First-principles data

compound & symmetry & case & method & remark & result & measured \\
\hline
ordered NbW$_{0.5}$Mo$_{0.5}$Se$_4$ & P3m1, no. 156 & - & r2SCAN+rVV10 & - & a-axis length 3.382 angstrom; cell length c 26.01 angstrom & - \\
TbGa$_6$ & P4/nbm, no. 125 & - & DFT-PBEsol & - & a-axis length 5.847 angstrom; cell length c 7.549 angstrom & a = 5.924, c = 7.546 Å (Ga6Pu type) \\
BiCo$_2$F$_9$ & P321, no. 150 & - & DFT (r2SCAN) & not the ground state; doubtful: the cell's symmetry or starting geometry may have kept it from a lower structure & a-axis length 5.067 angstrom; cell length c 7.292 angstrom & - \\
Ni3Fe & P63/mmc & - & DFT (r2SCAN) & - & a-axis length 4.977 angstrom; cell length c 4.041 angstrom; crystal density 8.887 g/cm³; mean distance to the closest neighbouring atom 2.468 angstrom; minimum distance between any two atoms 2.461 angstrom & - \\
Hf2Mn3Ga & R-3m & Sc substituting for Hf, 1 in 8 & DFT (r2SCAN) & - & a-axis length 4.877 angstrom; cell length c 12.50 angstrom; average distance from the dopant site to its 16 nearest neighbors 2.937 angstrom; lattice volume change on a per-atom basis -0.031 % & - \\
RaPbTeO$_6$ & P312, no. 149 & - & hybrid DFT (HSE06) & - & a-axis length 5.491 angstrom; cell length c 5.909 angstrom; crystal density 7.068 g/cm³; mean distance to the closest neighbouring atom 2.054 angstrom; minimum distance between any two atoms 1.933 angstrom & - \\
caesium manganese chloride (CsMnCl$_3$) & R3m, no. 160 & substitutional Cu on the Mn site (Cu$_{\mathrm{Mn}}$) (site 2 of 3), on 1 of 6 sublattice sites & DFT-PBEsol & - & a-axis length 7.138 angstrom; cell length c 26.53 angstrom; average distance from the dopant site to its 6 nearest neighbors 2.474 angstrom; lattice volume change on a per-atom basis -1.939 % & - \\
ordered NbNiGe$_{0.5}$Si$_{0.5}$ & P4mm, no. 99 & substitutional Ta on the Nb site (Ta$_{\mathrm{Nb}}$) (next to 4 Ge, 4 Nb, 4 Ni and 1 Si), on 1 of 8 sublattice sites & DFT (r2SCAN) & - & a-axis length 3.584 angstrom; cell length c 6.468 angstrom; average distance from the dopant site to its 13 nearest neighbors 2.906 angstrom; lattice volume change on a per-atom basis -0.144 % & - \\
ordered AlP$_{0.5}$As$_{0.5}$ & Pmn2$_1$, no. 31 & - & hybrid DFT (HSE06) & - & a-axis length 3.932 angstrom; b-axis lattice constant 13.62 angstrom; cell length c 6.458 angstrom; crystal density 3.069 g/cm³; mean distance to the closest neighbouring atom 2.390 angstrom; minimum distance between any two atoms 2.369 angstrom & - \\
SnSi3 & P3m1 & Sb substituting for Si (site 3 of 9), 1 in 27 & DFT (r2SCAN) & - & a-axis length 4.052 angstrom; cell length c 20.12 angstrom; average distance from the dopant site to its 4 nearest neighbors 2.719 angstrom; lattice volume change on a per-atom basis 1.464 % & - \\
Ti$_3$CuAl$_2$ & P2/m, no. 10 & substitutional Ni on the Cu site (Ni$_{\mathrm{Cu}}$), on 1 of 4 sublattice sites & DFT (r2SCAN) & - & a-axis length 4.844 angstrom; b-axis lattice constant 5.502 angstrom; cell length c 6.875 angstrom; average distance from the dopant site to its 12 nearest neighbors 2.758 angstrom; lattice volume change on a per-atom basis -0.557 % & - \\
Sc$_2$Ru$_3$Sn & P$\bar{3}$m1, no. 164 & substitutional Fe on the Ru site (Fe$_{\mathrm{Ru}}$) (next to 6 Sc and 2 Sn), on 1 of 18 sublattice sites & DFT (r2SCAN) & - & a-axis length 4.558 angstrom; cell length c 5.422 angstrom; average distance from the dopant site to its 8 nearest neighbors 2.820 angstrom; lattice volume change on a per-atom basis 0.188 % & - \\
MgCdHg2Te4 & P-42m & Ga substituting for Cd, 1 in 4 & DFT (r2SCAN) & - & a-axis length 6.556 angstrom; cell length c 6.527 angstrom; average distance from the dopant site to its 4 nearest neighbors 2.708 angstrom; lattice volume change on a per-atom basis 0.187 % & - \\
LaYRu$_2$Zn & Imm2, no. 44 & - & DFT (r2SCAN) & - & a-axis length 4.332 angstrom; b-axis lattice constant 5.698 angstrom; cell length c 8.369 angstrom & - \\
ordered In$_{0.5}$Al$_{0.5}$P & P$\bar{4}$m2, no. 115 & - & DFT (r2SCAN) & - & a-axis length 4.014 angstrom; cell length c 5.688 angstrom & - \\
ordered Mg$_{0.5}$Cd$_{0.5}$Se$_{0.5}$Te$_{0.5}$ & R3m, no. 160 & substitutional Bi on the Cd site (Bi$_{\mathrm{Cd}}$), on 1 of 16 sublattice sites & DFT (r2SCAN) & - & a-axis length 4.425 angstrom; cell length c 21.98 angstrom; average distance from the dopant site to its 4 nearest neighbors 3.003 angstrom; lattice volume change on a per-atom basis 0.855 % & - \\
ScRuAl$_5$ & P4/mmm, no. 123 & substitutional Pt on the Ru site (Pt$_{\mathrm{Ru}}$), on 1 of 4 sublattice sites & DFT (r2SCAN) & - & a-axis length 4.210 angstrom; cell length c 6.717 angstrom; average distance from the dopant site to its 8 nearest neighbors 2.540 angstrom; lattice volume change on a per-atom basis 0.399 % & - \\
pseudobrookite-type dialuminium titanium pentaoxide & - & substitutional Cr on the Al site (Cr$_{\mathrm{Al}}$), 25% Cr doping & hybrid DFT (HSE06) & - & a-axis length 3.669 angstrom; b-axis lattice constant 9.364 angstrom; cell length c 9.596 angstrom; average distance from the dopant site to its 6 nearest neighbors 1.962 angstrom; lattice volume change on a per-atom basis 2.015 % & - \\
Ga6P2AsSb3 & P3m1 & Ge substituting for Sb (site 2 of 3), 1 in 9 & DFT (r2SCAN) & - & a-axis length 4.087 angstrom; cell length c 20.30 angstrom; average distance from the dopant site to its 4 nearest neighbors 2.401 angstrom; lattice volume change on a per-atom basis -1.849 % & - \\
stannite AZTS & - & substitutional Fe on the Sn site (Fe$_{\mathrm{Sn}}$), on 1 of 4 sublattice sites & DFT (r2SCAN) & - & a-axis length 5.440 angstrom; cell length c 12.11 angstrom; average distance from the dopant site to its 4 nearest neighbors 2.265 angstrom; lattice volume change on a per-atom basis -2.272 % & - \\
Sr$_2$PdAuIn$_4$ & Amm2, no. 38 & - & DFT (r2SCAN) & - & a-axis length 7.850 angstrom; b-axis lattice constant 4.579 angstrom; cell length c 11.24 angstrom; crystal density 7.706 g/cm³; mean distance to the closest neighbouring atom 2.904 angstrom; minimum distance between any two atoms 2.793 angstrom & - \\
GeSi11 & Fmm2 & - & DFT (r2SCAN) & - & a-axis length 9.425 angstrom; b-axis lattice constant 11.57 angstrom; cell length c 28.37 angstrom & - \\
SrMg5Zn2 & Immm & Cu substituting for Mg (10-fold site), 1 in 15 & DFT (r2SCAN) & - & a-axis length 4.256 angstrom; b-axis lattice constant 8.226 angstrom; cell length c 10.55 angstrom; average distance from the dopant site to its 10 nearest neighbors 2.929 angstrom; lattice volume change on a per-atom basis -2.909 % & - \\
CsHg & P-1 & - & DFT (r2SCAN) & - & a-axis length 7.295 angstrom; b-axis lattice constant 7.598 angstrom; cell length c 7.688 angstrom & - \\